Cr3 O8 Zn2(100) (C2/m, #12) (9.5 Å thin film) was studied in PBEsol+SOC (remark: doubtful: it includes the strain energy of another functional's geometry), where its surface energy γ equals 0.52 J/m^2.
Within r2SCAN+SOC, P1 Pd6 Sb2(10-10) (P-62m, #189) (18.0 Å thin film) (remark: doubtful: it includes the strain energy of another functional's geometry) is found to have a surface energy γ of 0.69 J/m^2.
Within PBEsol, Ba1 Co1 Si2(100) (Pmmn, #59) (9.7 Å thin film) is found to have a surface energy γ of 1.23 J/m^2.
The (100) surface of CdHg4Te5 (I-4m2) (6.9 Å film) was studied in PBEsol, where its surface energy γ equals 0.22 J/m^2.
Within HISS, Au3 Cu1 In1(100) (Pmmn, #59) (8.3 Å thin film) (remark: doubtful: it includes the strain energy of another functional's geometry) is found to have a surface energy γ of 0.85 J/m^2.
The (110) surface of W4Mo5 (I4/mmm) (13.3 Å film) was studied in PET-MAD-S 1.6 (machine-learned potential), where its surface energy γ equals 3.16 J/m^2.
Within PET-OMat-S (machine-learned potential), the (010) surface of Ni3AgSn2Bi (Cm) (6.3 Å film) is found to have a surface energy γ of 0.85 J/m^2.
Cl1 Cu1 I1(100) (P-1, #2) (16.2 Å thin film) was studied in r2SCAN+D4+SOC (remark: doubtful: it includes the strain energy of another functional's geometry), where its surface energy γ equals 0.32 J/m^2.
Within EAM (force field), the (010) surface of Ti4W (P21/m) (9.1 Å film) is found to have a surface energy γ of 1.55 J/m^2.
Ge1 Zr1(110) (Pnma, #62) (6.8 Å thin film) was studied in optB86b-vdW (remark: doubtful: it includes the strain energy of another functional's geometry), where its surface energy γ equals 1.74 J/m^2.
Within HSE06, C1 Ge2(100) (I-4m2, #119) (3.5 Å thin film) (remark: doubtful: it includes the strain energy of another functional's geometry) is found to have a surface energy γ of 1.14 J/m^2.
Within MACE-MPA-0 (machine-learned potential), perovskite NaFeF3(100) (11.3 Å thin film) is found to have a surface energy γ of 0.54 J/m^2.